Simulation summary

formula  case  functional  remark  result
bare molybdenum(110)  reaction MoCl5 → MoCl4* + Cl* at a full inhibitor layer of tris(dimethylamino)(methyl)silane (bound by SiMe(NMe2)3 → SiC5H15N2* + C2H6N*; 1.3 per nm²), less one molecule per cell,, cell footprint 1.54 nm²  r²SCAN+rVV10  not checked against measurements; other bonds change too  reaction energy (from the separated reactants to the adsorbed products) -8.00 eV
decomposition of surface-bound RuO2 to surface-bound RuO and oxygen adatom on Ru(10-15)  -  r²SCAN+rVV10//rev-vdW-DF2  this method puts whole depositions too far uphill  reaction energy (each species adsorbed separately) -0.63 eV